Computed values

Compound; Symmetry; System; Method; Result; experiment
antimony(III) sulfide; -; atomically thin sheet; optB88-vdW; theoretical energy gap 1.20 eV; -
aluminium arsenate; I4̄, tetragonal; -; GLLB-SC; theoretical energy gap 7.95 eV; -
fcc nickel; -; -; DFT-PBE; "DOS within ~0.2 eV of EF 1.695 states/eV per atom; ⟨vF⟩ 2.830 10⁵ m/s; spin polarisation of the electronic states near the Fermi level -79.66 %; Hill shear modulus 96.99 GPa; E_Hill 250.5 GPa; elastic stiffness constant C11 281.6 GPa"; shear modulus 80 GPa, Young's modulus 206 GPa (fcc), C11 246.5 GPa (fcc)
InNa₃Se₂; Pmmm, orthorhombic; -; DFT-r2SCAN; atomic volume 31.5 Å^3/atom; -